Computed values

Task: estimate the HSE06 result for CScSeY (No. 186).
Answer: computed bandgap energy 0.33 eV